First-principles data

compound  space group  theory  result
BaCu2Ge2  #139  r2SCAN  electric field gradient Vzz at Ba 0.79 ×10²¹ V/m²; asymmetry parameter of the electric field gradient at Ba 0.00; magnitude of CQ(Ba) 4.49 MHz; highest zero-field quadrupole resonance frequency of the Ba nuclei 2.25 MHz; electric field gradient Vzz at Cu 0.20 ×10²¹ V/m²; asymmetry parameter of the electric field gradient at Cu 0.00
Ni2F5  C2/m  r2SCAN+U  Ni 3d PDOS per atom integrated over occupied states 8.0; occupied Ni 3d band center relative to the Fermi level -2.98 eV; F 2p PDOS per atom integrated over occupied states 5.7; occupied F 2p band center relative to the Fermi level -3.22 eV
Ba4HfIr3O12  #166  r2SCAN  total spin magnetic moment with spin-orbit coupling 0.81 μB per formula unit
C2H6AlBr3Te  #57  HSE06  theoretical Eg 4.61 eV
Ag2HgIBr3  Cm  r2SCAN+rVV10  electron effective mass along an axis tilted 16 degrees from [10−1] 0.23 m0; electron effective mass along an axis tilted 24 degrees from [101] 0.36 m0; effective mass of electrons along the crystallographic b axis 0.42 m0
Mn5NiRh4  #123  r2SCAN  total magnetic moment per atom 2.16 μB/atom
SrRhCu2Ga4  #166  r2SCAN  bulk modulus 82 GPa
Na2AgPbCl8  #2  r2SCAN+rVV10  cell volume per atom 25.5 Å3/atom
ScZrV2O6  #1  r2SCAN+U  Weiss temperature -3.5 K
C10H17Cl4N3V  #2  r2SCAN+rVV10  NN N–H separation 1.02 Å; NN H–C separation 1.08 Å; NN N–C separation 1.35 Å; nearest-neighbour C–C distance 1.38 Å; NN N–V separation 1.66 Å; NN C–Cl separation 1.73 Å
SrAlSi5O2N7  #1  r2SCAN shifted to the HSE06 gap  refractive index in the long-wavelength limit 1.87; optical dielectric constant 3.49; real refractive index (589 nm) 1.90; zero-frequency electronic birefringence Δn(0) 0.031; double refraction for 589 nm light 0.032; Abbe value 45
Ta2Nb10RuAu3  #47  r2SCAN  bare Drude plasma energy 2.52 eV; smallest eigenvalue of the unscreened plasma frequency tensor 2.44 eV; lowest plasmon energy 17.63 eV; localized surface plasmon resonance quality factor −ε1/ε2 at 633 nm 0.20; solar absorptance of an opaque sample 32 %; visible transmittance T_vis at a film thickness of 10 nm 12 %
Sr2Au2Bi  #71  r2SCAN+rVV10  nearest-neighbour Au–Au distance 2.74 Å; NN Au–Bi separation 3.11 Å; NN Sr–Au separation 3.23 Å
CdFe2Br8  #12  HSE06  theoretical Eg 2.73 eV
EuCrF6  Fm-3m  r2SCAN+U shifted to the HSE06 gap  direct-transition absorption onset at α = 10 × 10⁴ cm⁻¹ 3.14 eV; optical absorption coefficient for vertical transitions at a wavelength of 589 nm 0.00 per μm; η_max of an ideal 0.5 μm thick solar cell (direct transitions only) 2.4 %
ZrNb5C5  C2/m  r2SCAN  C44 142 GPa; C55 178 GPa; C66 138 GPa; C15 -24.1 GPa; C25 -0.4 GPa; C35 25.8 GPa